Al<sub>4</sub>P<sub>3</sub>As(0 1 0) in Cm, monoclinic, 9.8 Å thin film by rSCAN (remark: doubtful: it includes the strain energy of another functional's geometry) -> γ<sub>surf</sub> 0.98 J/m^2
YTaO<sub>4</sub> in P2<sub>1</sub>/c, monoclinic by GGA-PBEsol -> minimum distance between any two atoms 1.944 Å
AgLiS in Cmcm, (100) surface, 6.8 Å film by GGA-PBE -> E<sub>vac</sub> − E<sub>VBM</sub> 4.97 eV
body-centered cubic V(1 1 0), 16.7 Å thin film by vdW-DF-C09 -> DOS within ~0.2 eV of E<sub>F</sub> 1.653 states/eV per atom
Cd<sub>3</sub>Zn<sub>3</sub>TeS<sub>2</sub>Se<sub>3</sub>(10-10) in P31m, trigonal, 12.6 Å thin film by LDA -> E<sub>vac</sub> − E<sub>VBM</sub> 5.81 eV
GaAlAsSb(11-20) in P3m1, trigonal, 4.2 Å thin film by GGA-PBEsol -> average nearest-neighbor distance 2.458 Å, film thickness measured between the outermost atomic centers 2.929 Å, minimum distance between any two atoms 2.396 Å
RuCo3Ni2 in Pmmm by GGA-PBEsol -> v<sub>L</sub> (polycrystal) 6.218 km s⁻¹, speed of sound (shear waves, polycrystal) 3.288 km s⁻¹, Debye temperature from elastic wave velocities 493.2 K
SiO2 in C2, Ga substituting for Si (site 1 of 3), 1 in 8 by r2SCAN+D3(BJ) -> calculated widest DOS gap near the Fermi level E<sub>F</sub> 5.752 eV, calculated energy of the lowest unoccupied state relative to the highest occupied state 0.158 eV [experiment: undoped SiO2 (amorphous): band gap 8.8 eV (photoconductivity threshold taken as the gap)]